TaRhNi (P63/mmc) by DFT-PBEsol → lattice constant a 4.233 angstrom, c-axis length 5.280 angstrom, density ρ 13.88 g/cm^3, average nearest-neighbour interatomic distance 2.509 angstrom
Zn5Cu4 (I4/mmm), at 8 GPa by DFT-r2SCAN → lattice constant a 7.970 angstrom, c-axis length 3.388 angstrom, density ρ 8.968 g/cm^3, average nearest-neighbour interatomic distance 2.511 angstrom, minimum first-shell distance around Cu 2.508 angstrom, distance from copper to the furthest atom in its first coordination sphere 2.661 angstrom
GaBr2 (C2/m) by HSE06+D3 → lattice constant a 9.976 angstrom, b lattice parameter 8.204 angstrom, c-axis length 5.182 angstrom, density ρ 3.674 g/cm^3, average nearest-neighbour interatomic distance 2.361 angstrom, lattice angle β of the conventional cell 101.9 deg; vs lab value: GaBr2 (phase not stated): density 3.46 g/cm³
CsLaS2O8 (P-3m1) by DFT-r2SCAN → lattice constant a 5.640 angstrom, c-axis length 8.698 angstrom, density ρ 3.216 g/cm^3, average nearest-neighbour interatomic distance 1.707 angstrom; vs lab value: CsLaS2O8 (monoclinic, P21/c): density 4.13 g/cm³ (calculated from X-ray cell)
BaScAgS2Se (Cmcm), at 1 GPa by DFT-r2SCAN → lattice constant a 4.030 angstrom, b lattice parameter 13.77 angstrom, c-axis length 10.21 angstrom, density ρ 5.081 g/cm^3, average nearest-neighbour interatomic distance 2.634 angstrom, minimum first-shell distance around Se 2.578 angstrom
ordered Ge0.25Si0.75 (R3m), -1.6% biaxial strain in the (0001) plane by DFT-r2SCAN → lattice constant a 3.821 angstrom, c-axis length 19.14 angstrom, density ρ 3.231 g/cm^3, average nearest-neighbour interatomic distance 2.349 angstrom, minimum first-shell distance around Si 2.343 angstrom, distance from silicon to the furthest atom in its first coordination sphere 2.399 angstrom
Mn2AlGe (I4mm), -1% uniaxial strain along [110] by DFT-r2SCAN → lattice constant a 2.732 angstrom, c-axis length 14.19 angstrom, density ρ 6.571 g/cm^3, average nearest-neighbour interatomic distance 2.417 angstrom, minimum first-shell distance around Mn 2.323 angstrom, distance from manganese to the furthest atom in its first coordination sphere 2.943 angstrom
Na2PtSe2 (Cmc21), -1.2% uniaxial strain along [010] by DFT-HSE06 → lattice constant a 3.708 angstrom, b lattice parameter 10.68 angstrom, c-axis length 11.46 angstrom, density ρ 5.840 g/cm^3, average nearest-neighbour interatomic distance 2.668 angstrom, minimum first-shell distance around Pt 2.471 angstrom